Compound  Symmetry  Case  Method  Remark  Result
single Al adatom on bare CoSi2(111), ending in a Si-Co-Si trilayer  -  -  transition-state theory on rev-vdW-DF2 with r2SCAN+rVV10's prefactor  the same calculation in r2SCAN+rVV10 missed its lab check on barriers  hop frequency per pathway in the easiest direction at 25 °C 0.23 s⁻¹; hop frequency per pathway in the easiest direction at 100 °C 130 s⁻¹; hop frequency per pathway in the easiest direction at 250 °C 170000 s⁻¹; hop frequency per pathway in the easiest direction at 400 °C 9.4e+06 s⁻¹
short-circuited Pt(111)/wurtzite Al0.67Sc0.33N(0001)/Pt(111) capacitor  -  8 cation planes thick, ordered alloy with zigzag chains of the rarer cation, fcc Pt strained to fit the film, abrupt single-domain model, polarized from bottom to top, with one N vacancy in the layer of cation plane 2 from the bottom, one per 55 Å², neutral cell  r2SCAN+rVV10  not checked against measurements  nearest Sc-to-vacancy distance (relaxed) 2.10 Å; nearest N-to-vacancy distance (relaxed) 2.62 Å; nearest Al-to-vacancy distance (relaxed) 1.84 Å
dangling bond on a Si atom bonded to three O, with F added, near the interface of SiO2 on Si(001) in model no. 2  -  within non-crystalline SiO2, 2.6 Å from interface no. 1  r2SCAN  one site in one model; the site was built around H, so may be tight; a lower structure may be missing; not checked against measurements  Eb(F) at constant q = 0 (vs. free F atom, Eb > 0 means bound) 7.11 eV; fluorine binding energy referenced to the free atom for a Fermi level at the silicon valence band edge (positive when bound) 7.11 eV; E_bind (isolated F atom reference, EF = EV + Eg/2 of Si, > 0 if bound) 7.11 eV; dissociation energy to release a free F atom with the Fermi level at the CBM of Si (positive if bound) 7.11 eV
Ag  Fm-3m  P on Ag's site at the coherent twin boundary on (111), relative to its site in the bulk  RPBE on rescaled r2SCAN geometries (VASP)  not checked against measurements  E_seg (hexagonal stacking, 0.0 Å from the fault midplane) -0.015 eV; site energy ΔE in a cubic (ABC) stacking environment, 2.4 Å from the central plane of the planar defect -0.007 eV
the gas-phase protolysis HfF4 + (CH3)2NNH2 → Hf(CH3N(CH3)NH)F3 + HF  -  -  ωB97M-V//ωB97X-D3(BJ)  this method missed its lab check on transition metals' reaction enthalpies  heat of reaction ΔH at 298 K 49.5 kJ mol⁻¹; ΔG_rxn (100 °C, 1 bar) 57.9 kJ mol⁻¹; ΔG_rxn (200 °C, 1 bar) 60.3 kJ mol⁻¹; ΔG_rxn (300 °C, 1 bar) 62.5 kJ mol⁻¹; ΔG_rxn (400 °C, 1 bar) 64.6 kJ mol⁻¹
tetragonal dititanium nitride  P4_2/mnm  He interstitial, He partial pressure 1 bar, compound phases not considered  PBEsol on rescaled r2SCAN geometries  not checked against measurements  log₁₀ solubility of He (He/host atomic ratio) at 100 °C -45.4; log₁₀ solubility of He (He/host atomic ratio) at 400 °C -27.7; log₁₀ solubility of He (He/host atomic ratio) at 800 °C -19.5
wurtzite aluminum nitride  -  complex of a N monovacancy and an Y substitutional on Al, charge -2, spin 1/2, about Cs symmetry, nucleus: Al with 3 N at 1.93 to 1.99 Å, 2.84 Å from the atom with the most spin, mean of 2 alike  PBEsol on HSE06 geometries  -  ²⁷Al quadrupolar coupling constant -6.38 MHz; spin density integrated over the atom's Voronoi cell 0.158 electrons
GaAl3P4  P-43m  W on Al's site, an ordered alloy  r2SCAN  this charge state isn't settled  Q_Bader(W), q = -1 0.88 e
zircon (ZrSiO4)  -  complex of an Y substitutional on Zr and a F substitutional on O, charge 0, atom: F with 1 Si at 1.66 Å, 1 Y at 2.33 Å and 1 Zr at 2.49 Å, part of the defect  PBEsol ΔSCF on r2SCAN geometries  such values missed their lab check, which had only other elements  F 1s binding energy minus that of fluorine substituting for oxygen in charge state +1 -0.29 eV
amorphous In-Ga-Zn oxide (In:Ga:Zn = 2:3:1)  -  Ga atom (bonded to 5 O; 3.95 Å from the defect) at an O vacancy (charge +2; the missing O was bonded to 1 In, 1 Ga and 1 Zn; nearest metals Zn at 2.3 Å, In at 2.4 Å, Ga at 2.6 Å, In at 3.0 Å and In at 3.2 Å)  r2SCAN  such values missed their lab check; a learned potential made the glass; includes a lasting rearrangement of the glass  ⁷¹Ga quadrupolar coupling constant C_Q -26.1 MHz; ηQ 0.26
non-crystalline Ga-Zn oxide of metal composition Ga:Zn = 5:1  -  Zn atom (with a share of the trapped electrons; neighbours O at 1.93, 2.00 and 2.12 Å; nearest metal Ga at 2.58 Å; 1.67 Å from the defect) at an O vacancy with one H 2.4 Å away (charge -1; as H on metal; the missing O was bonded to 2 Ga and 1 Zn; the metals nearest to the vacant site are Ga at 1.5 Å, Zn at 1.7 Å, Ga at 2.1 Å, Ga at 2.6 Å and Ga at 2.9 Å)  r2SCAN ΔSCF  not checked against measurements; a learned potential made the glass; metals trap two of the electrons; without the cell's charged background, about 0.2 eV higher per unit of positive charge  ΔBE(Zn 2p) relative to the Zn mean in the defect-free film -0.45 eV
orthorhombic silicon carbodiimide nitride  Aea2  Y substitutional on C  DD-RSH-CAM  a further charge may be stable; this method missed its lab check  most positive stable charge state 3 e; lowest stable charge state -1 e